{"formula": "O2* → 2 O* on PF3-precovered Rh(111) (3.0 PF3/nm²)", "case": "1.01 nm² of surface per periodic cell", "xc": "harmonic transition-state theory on optB88-vdW//rev-vdW-DF2", "remark": "the same calculation in rev-vdW-DF2 missed its lab check on clean surfaces' barriers; any barrier to entering the layer is left out", "log10 of the reaction probability per collision from the gas (300 °C, if the layer doesn't block it)": 0.0}